DFT results

hexagonal InGaO3(0001)/trigonal MgI2(0001) junction | r²SCAN+rVV10 | ideal work of separation (W_sep) 0.167 J m-2 | closest atomic contact across the interface 3.25 Å | dipole potential step across the interface 0.168 eV
junction between GaAs and AlAs grown on In0.125Al0.875As(001) | HSE06 + spin-orbit coupling | conduction band offset of AlAs with respect to GaAs 0.173 eV | valence band offset of GaAs with respect to AlAs 0.602 eV | computed band gap E_g of GaAs 1.14 eV | computed band gap E_g of AlAs 1.91 eV [experimental value: the interface of GaAs with AlAs: conduction band offset 0.29 eV (AlAs's edge is the higher, 300 K), valence band offset 0.55 eV (GaAs's edge is the higher)]
ZrTa2N (P4/nmm, no. 129) | r2SCAN | ε_misfit (best symmetry-preserving match on diamond(001)) 7.1 % | minimal coincident interface area with diamond(001) within 2% mismatch 57 Å² | misfit strain ε on the diamond(001) substrate (optimal simple match with symmetry preserved) 7.1 % | epitaxial strain on diamond(001) (best simple lattice match) 7.1 %
wurtzite-derived Zn2PN3(100)/orthorhombic ZnSiN2(010) junction | r²SCAN+rVV10 | ideal work of separation (W_sep) 3.71 J m-2 | closest atomic contact across the interface 1.84 Å | dipole potential step across the interface -1.47 eV
La3Ga2Al9(123) surface (Immm, no. 71) | r2SCAN | surface energy σ 0.9 J m-2
SiSe (Pnma) | r²SCAN+rVV10 | density ρ 4.11 g/cm3 | E_coh 3.91 eV per atom | density of states at the Fermi energy 0.035 per eV per atom
Ba3Co on amorphous HfO2 | r²SCAN with HSE06 band edges (remark: a learned potential made the glass; doubtful) | p-type SBH 4.58 eV
fcc Pt(111) on an orthorhombic Ag2BaSnSe4(010) substrate | r²SCAN+rVV10 with HSE06 band edges (remark: this method failed a lab check: a barrier's change between two metals on one substrate) | n-type SBH 0.874 eV | p-type SBH -0.00126 eV